DFT results

According to r2SCAN+rVV10, CsNi30Sn6Te12 in Cmmm has a formation energy of -0.22 eV atom⁻¹.
According to r2SCAN meta-GGA, TaTiSrKN₄ in P4/nmm has a formation energy of -1.27 eV atom⁻¹.
At the r2SCAN meta-GGA level, Mo₂GeB₂ in I4̄m2 shows a formation energy of -0.23 eV atom⁻¹.
According to r2SCAN meta-GGA, eta-Ni₂Ti₄N has a formation energy of -0.89 eV atom⁻¹.
According to r2SCAN+rVV10, WCdSr₂O₆ in P2₁/c has a formation energy of -2.69 eV atom⁻¹.
At the DFT (PBEsol) level, Hf5Si3N in P63/mcm shows a formation energy of -1.12 eV atom⁻¹.
According to r2SCAN+rVV10, SiOS in C2 has a formation energy of -1.83 eV atom⁻¹.
At the r2SCAN meta-GGA level, Ti₁₆O₃₁ in Imm2 shows a formation energy of -3.28 eV atom⁻¹.
According to r2SCAN meta-GGA, Hg2Ti4N3 in P-3m1 has a formation energy of -1.34 eV atom⁻¹.
At the r2SCAN meta-GGA level, CoNiAs in Amm2 shows a formation energy of -0.10 eV atom⁻¹.
At the r2SCAN+rVV10 level, GaInSe₃ in P3m1 shows a formation energy of -0.67 eV atom⁻¹.
According to r2SCAN meta-GGA, LiMgOF in Pnma has a formation energy of -2.93 eV atom⁻¹.